Simulation summary

| crystal | case | theory | remark | result |
|---|---|---|---|---|
| vacuum-separated ZrO<sub>2</sub> (110) slab containing 8 cation layers and constructed from the monoclinic structure (space group P21/c) | with 4 H2O taken up on each face per 39 Å² cell | r²SCAN+rVV10 | not checked against measurements | Δd_1,2/d<sub>bulk</sub> (cation layers counted from the surface, average of both surfaces) 2.5 %; Δd_2,3/d<sub>bulk</sub> (cation layers counted from the surface, average of both surfaces) -1.5 %; Δd_3,4/d<sub>bulk</sub> (cation layers counted from the surface, average of both surfaces) 1.7 %; Δd_4,5/d<sub>bulk</sub> (cation layers counted from the surface, average of both surfaces) -0.8 % |
| isolated HfO<sub>2</sub>(111) slab of 5 cation planes built from the cubic P-43m phase | with 2 × (O replaced by 2 F) on each face per 44 Å² cell | r²SCAN+rVV10 | not checked against measurements; the film left that phase as it relaxed, and what it became depends on the search | Δd_1,2/d<sub>bulk</sub> (cation layers counted from the surface, average of both surfaces) 6.5 %; Δd_2,3/d<sub>bulk</sub> (cation layers counted from the surface, average of both surfaces) 6.5 % |